- tetradymite-type Bi2Se2Te, 2D slab, 1 ML: PBE+D3(BJ) electron affinity 4.7 eV